compound	space group	case	functional	remark	result
ScZnGaSi	Pmmm, No. 47	-	HSE06 hybrid DFT	-	electronic density of states near the Fermi level (within about 0.2 eV) 0.343 states/eV per atom; mean Fermi speed 7.046 10⁵ m/s
Y₄AgGa	P4/mmm, No. 123	-	GGA-PBEsol	-	formation enthalpy -0.30 eV per atom
ordered KLiS₀.₅Se₀.₅	P4mm, No. 99	-	GGA-PBEsol	-	bulk modulus B_0 29 GPa
HfNb₃CN₃	P3m1, No. 156	lattice fixed to that of HfZr₃CN₃	r2SCAN meta-GGA	-	bulk resistivity at room temperature 64.4 μΩ·cm
ReAg₈	I4/mmm, No. 139	-	DFT-LDA	doubtful: it includes the strain energy of another functional's geometry	formation enthalpy 0.45 eV per atom
ZnGa₂O₄ spinel	-	-	r2SCAN meta-GGA	-	formation enthalpy -2.01 eV per atom
ordered In₀.₂Ga₀.₈Sb₀.₆As₀.₄	R3m, No. 160	-	GGA-PBEsol	-	lowest zone-center optical phonon frequency (negative if imaginary) 28.36 1/cm
MnGa₄	Im3̄m, No. 229	P = 4 GPa	r2SCAN meta-GGA	-	mean atomic volume 16.6 Å^3/atom
ZrNb3C2N2	P4/mmm	-	GGA-PBEsol	-	electronic density of states near the Fermi level (within about 0.2 eV) 0.374 states/eV per atom; G_Hill 192.7 GPa; isotropic Young's modulus in the Voigt–Reuss–Hill (VRH) scheme 477.7 GPa; elastic tensor component C11 684.4 GPa; elastic tensor component C12 104.0 GPa; elastic tensor component C13 116.4 GPa
FePtNi₁₀	C2/m, No. 12	-	EAM (force field)	-	transverse sound velocity v_t of the polycrystalline aggregate 2.712 km s⁻¹; Debye temperature derived from elastic moduli 406.1 K
Al5P2As2Sb	Imm2	at 4 GPa	M06-2X	-	calculated E_gap 3.60 eV
Na3TeF	Pm-3m	-	mBEEF	-	mean atomic volume 20.0 Å^3/atom